Calculated properties

adsorbate-free rutile-type SnO2(110), ordered monolayer of the carboxylic acid C7H5F9O2 (R-COOH → RCOO* + H*, R = 1H,1H,2H,2H-perfluorohexyl, H* on a surface anion), 2.33 molecules per nm², 1 per cell; r2SCAN+rVV10 on rev-vdW-DF2 geometries (remark: this kind of calculation missed its lab check; sensitive to the slab's thickness; such changes were mostly too negative); vacuum level shift ΔE_vac on coating, excluding band bending -0.87 eV
clean (110) facet of RuAl, ordered monolayer of the alkyne C20H38 (R-C≡CH → RCC* + ½ H2, R = octadecyl), 5.32 molecules per nm², 2 per cell; BEEF-vdW on rev-vdW-DF2 geometries (remark: this kind of calculation missed its lab check; r2SCAN+rVV10's magnetism here may be an artefact; such changes were mostly too negative); change in work function after coating (Δφ) -1.12 eV
clean Al(111), ordered monolayer of the phosphonic acid C6H6F9O3P (R-PO(OH)2 → RPO3H* + ½ H2, R = 1H,1H,2H,2H-perfluorohexyl), 2.42 molecules per nm², 1 per cell; r2SCAN+rVV10 on rev-vdW-DF2 geometries (remark: this kind of calculation missed its lab check; such changes were mostly too negative; a thicker slab binds a little more weakly); change in work function after coating (Δφ) -0.77 eV
clean Pt(111), ordered monolayer of the phosphonic acid C6H7O3P (R-PO(OH)2 → RPO3* + H2, R = phenyl), 4.28 molecules per nm², 2 per cell; rev-vdW-DF2 (remark: this kind of calculation missed its lab check; such changes were mostly too negative); change in work function after coating (Δφ) -1.81 eV
clean Ni(111), ordered monolayer of the thiol C11H24S (R-SH → RS* + ½ H2, R = undecyl), 3.85 molecules per nm², 1 per cell; rev-vdW-DF2 (remark: this kind of calculation missed its lab check; such changes were mostly too negative); change in work function after coating (Δφ) -1.87 eV
bare Ir(111), ordered monolayer of the amine C8H19N (R-NH2 → RNH2*, R = octyl), 5.24 molecules per nm², 1 per cell; optB88-vdW on rev-vdW-DF2 geometries (remark: this kind of calculation missed its lab check; such changes were mostly too negative; noisy by about 0.05 eV); change in work function after coating (Δφ) -3.65 eV